| formula | space group | case | experiment | theory | remark | result |
|---|---|---|---|---|---|---|
| Be1 Cd3 Se1 Te3 | Amm2, no. 38 | - | - | AM05+U | - | volume per atom 29.7 Å^3/atom |
| CdAlInS4 | I-4 | - | CdAlInS4 (hexagonal): band gap 3.2 eV | hybrid DFT (HSE06) | - | calculated E_gap 2.70 eV |
| aluminum monotelluride (AlTe) | R-3m, no. 166 | started as C2/m | - | PET-OMat-S+D3(BJ) (machine-learned potential) | - | volume per atom 30.5 Å^3/atom |
| half-Heusler ScPtSb | F-43m | -2% biaxial strain in the (110) plane | - | SCAN+rVV10 | - | E_strained − E_unstrained 14.29 meV/atom; avg. in-plane stress (+ = tension) -5.499 GPa |
| S2 Se1 Te1 Zn4 | I-42m, no. 121 | - | - | DFT (PBEsol) | - | C13 53.65 GPa; C33 90.25 GPa; C44 39.84 GPa; Poisson's ratio ν_H in the Hill approximation 0.305; isotropic aggregate V_P 4.586 km s⁻¹; aggregate shear-wave velocity V_S 2.427 km s⁻¹ |
| Cl5 F1 Na2 Sn1 | Cm, no. 8 | - | - | DFT (r2SCAN) | - | ΔE_f -1.77 eV atom⁻¹ |
| Ba6 Ca3 Mg1 Sr2 | Imm2, no. 44 | -0.75% uniaxial strain along [100] | - | PET-MAD-S 1.6 (machine-learned potential) | without LO-TO splitting | highest optical phonon frequency at Γ 123 cm-1 |
| Al1 Ga2 | C2/m, no. 12 | - | - | PET-OMAD-S (machine-learned potential) | - | ΔE_f 0.01 eV atom⁻¹ |
| Hg4 Pb1 Se2 Te3 | R3m, no. 160 | - | - | DFT (r2SCAN) | - | crystallographic density D_x 7.338 g/cc; mean nearest-neighbour distance 2.793 Å; lattice constant a 4.533 Å; unit-cell edge length c 59.14 Å; mean bond length between the Pb site and its 4 nearest neighbours 3.151 Å |
| Au1 Cu2 Se4 V1 | P-42m, no. 111 | - | - | BLYP | without LO-TO splitting | highest optical phonon frequency at Γ 299 cm-1 |
| Cu1 Ga2 Li1 Se4 | I-4, no. 82 | - | - | HISS | - | calculated E_gap 2.57 eV |
| ordered In0.5Ga0.5Sb | P3m1, no. 156 | - | - | DFT (PBEsol) | - | ΔE_f -0.07 eV atom⁻¹ |
| Cs2SrGe2Se2S2 | C2/m | - | - | hybrid DFT (HSE06) | - | calculated E_gap 1.31 eV |
| Ba4Y3LuO10 | Cm | - | - | MACE-MPA-0 (machine-learned potential) | - | G_Hill 38.50 GPa; modulus of elasticity (Hill average) 100.6 GPa; max. Γ phonon freq. (computed cell) 607.7 cm-1; formation energy referenced to the Ima2 phases of Ba2Lu2O5 and Ba2Y2O5 0.052 meV/atom; Poisson's ratio ν_H in the Hill approximation 0.307; isotropic aggregate V_P 4.972 km s⁻¹ |
| KB3S5 | P1 | +2.4% uniaxial strain along [010], other dimensions held | - | evGW0@r2SCAN | - | calculated E_gap 4.73 eV |
| Cd3 Hg3 Se5 Te1 | P3m1, no. 156 | -1% biaxial strain in the (10-10) plane | - | HISS | - | calculated E_gap 0.30 eV |